DFT results

- TaPt2Cu2 in C2/m: r²SCAN mean atoms-in-molecules (AIM) basin volume for Ta 12.3 Å^3, mean atoms-in-molecules (AIM) basin volume for Pt 18.1 Å^3, mean atoms-in-molecules (AIM) basin volume for Cu 11.4 Å^3
- monoclinic Ba7B4S13 in C2/c, #15: r2SCAN+rVV10 mean atoms-in-molecules (AIM) basin volume for Ba 26.3 Å^3, mean atoms-in-molecules (AIM) basin volume for B 4.3 Å^3, mean atoms-in-molecules (AIM) basin volume for S 31.9 Å^3
- V2Au3Sb4 in P63/mmc: r²SCAN mean atoms-in-molecules (AIM) basin volume for V 11.6 Å^3, mean atoms-in-molecules (AIM) basin volume for Au 21.5 Å^3, mean atoms-in-molecules (AIM) basin volume for Sb 25.8 Å^3
- monoclinic YNbP2O12S in Cc, #9: r²SCAN mean atoms-in-molecules (AIM) basin volume for Y 12.8 Å^3, mean atoms-in-molecules (AIM) basin volume for Nb 9.2 Å^3, mean atoms-in-molecules (AIM) basin volume for P 2.8 Å^3, mean atoms-in-molecules (AIM) basin volume for S 3.4 Å^3, mean atoms-in-molecules (AIM) basin volume for O 17.0 Å^3
- tetragonal RhGaMgO4 in P4_122, #91: r²SCAN mean atoms-in-molecules (AIM) basin volume for Mg 5.4 Å^3, mean atoms-in-molecules (AIM) basin volume for Ga 6.9 Å^3, mean atoms-in-molecules (AIM) basin volume for Rh 11.8 Å^3, mean atoms-in-molecules (AIM) basin volume for O 12.8 Å^3
- Ag2InSe3 in Fdd2: r2SCAN+rVV10 mean atoms-in-molecules (AIM) basin volume for Ag 22.9 Å^3, mean atoms-in-molecules (AIM) basin volume for In 21.2 Å^3, mean atoms-in-molecules (AIM) basin volume for Se 31.2 Å^3
- cubic SrBa3As3 in P2_13, #198: r2SCAN+rVV10 mean atoms-in-molecules (AIM) basin volume for Ba 28.5 Å^3, mean atoms-in-molecules (AIM) basin volume for Sr 21.5 Å^3, mean atoms-in-molecules (AIM) basin volume for As 42.7 Å^3
- rhombohedral ScCe3Tl3S8 in R-3m, #166: r2SCAN+rVV10 mean atoms-in-molecules (AIM) basin volume for Tl 31.2 Å^3, mean atoms-in-molecules (AIM) basin volume for Ce 19.6 Å^3, mean atoms-in-molecules (AIM) basin volume for Sc 10.5 Å^3, mean atoms-in-molecules (AIM) basin volume for S 31.0 Å^3